DFT results

With r2SCAN, we obtain for Ta at the fcc Cu Σ7 (321)[-111] symmetric tilt GB (solute on the Cu site 3.0 Å away from the interface plane, boundary area of 0.96 nm² per solute atom) (remark: this method missed its lab check) a segregation energy ΔE_seg from a bulk Cu substitutional site (negative if bound) of -0.39 eV.